Simulation summary

| Crystal | Symmetry | Theory | Result |
|---|---|---|---|
| In₂Zn₃O₆ | R3m | DFT-r2SCAN | mh (∥ ab) 1.5 m_0 |
| PbZnFr₂ | Cmcm | DFT-r2SCAN | formation energy per atom -0.2 eV atom⁻¹ |